First-principles data

DFT-PBEsol predicts that B$_2$CrFe$_4$Si (space group I4/mcm, No. 140) has a cell parameter a of 5.517 Å, a c of 10.04 Å, a ρ of 7.066 g/cm³, an average nearest-neighbor distance of 2.093 Å, a shortest Fe–X distance (X in the first shell) of 2.106 Å and a longest Fe–X distance (X = first-shell neighbor) of 2.143 Å.
DFT-PBEsol predicts that a sheet of CoTiO2Br2 (-1% uniaxial strain in its plane, at right angles to a shortest lattice vector) has a cell parameter a of 3.412 Å, a length of lattice vector b of 3.728 Å, an average nearest-neighbor distance of 2.125 Å, an out-of-plane distance between the outermost atoms of 5.425 Å, a shortest Br–X distance (X in the first shell) of 2.375 Å and a longest Br–X distance (X = first-shell neighbor) of 2.600 Å.
DFT-PBE gives zinc-blende BeO a cell parameter a of 3.820 Å, a ρ of 2.981 g/cm³ and an average nearest-neighbor distance of 1.654 Å. Experimentally, BeO (α, P63mc) has a density of 3.01 g/cm³.
rVV10 gives GaInNSb (space group P3m1, No. 156) (at p = 1 GPa) a cell parameter a of 3.296 Å, a c of 26.37 Å, a ρ of 6.431 g/cm³, an average nearest-neighbor distance of 2.441 Å, a shortest Sb–X distance (X in the first shell) of 2.739 Å and a longest Sb–X distance (X = first-shell neighbor) of 3.726 Å.
DFT-PBE gives BiBr$_6$Cs$_2$Tl (space group Fm$\bar{3}$m, No. 225) a cell parameter a of 12.09 Å, a ρ of 4.357 g/cm³, an average nearest-neighbor distance of 3.186 Å, a shortest Cs–X distance (X in the first shell) of 4.276 Å and a longest Cs–X distance (X = first-shell neighbor) of 4.276 Å.
DFT-PBE predicts that Se$_6$SiW$_6$Zn (space group P$\bar{6}$, No. 174) (+1.5% [0001] uniaxial strain) has a cell parameter a of 8.247 Å, a c of 4.665 Å, a ρ of 10.10 g/cm³, an average nearest-neighbor distance of 2.663 Å, a shortest W–X distance (X in the first shell) of 2.591 Å and a longest W–X distance (X = first-shell neighbor) of 2.813 Å.
DFT-PBE predicts that an atomically thin sheet of ordered InTe$_{0.25}$Se$_{0.25}$S$_{0.5}$ has a cell parameter a of 4.083 Å, a length of lattice vector b of 7.033 Å, an average nearest-neighbor distance of 2.615 Å and an out-of-plane distance between the outermost atoms of 5.646 Å.
DFT-PBEsol gives beta-MoSi2 (space group P6222) (+0.8% uniaxial strain along [1-100]) a cell parameter a of 4.603 Å, a c of 6.557 Å, a ρ of 6.327 g/cm³, an average nearest-neighbor distance of 2.550 Å, a shortest Mo–X distance (X in the first shell) of 2.560 Å and a longest Mo–X distance (X = first-shell neighbor) of 2.685 Å. Measurements on unstrained MoSi2 (CrSi2 type (C40), high-temperature, P6222) find a = 4.642 Å. Measurements on unstrained MoSi2 (β, CrSi2 type, P6222) find a density of 6.32 g/cm³.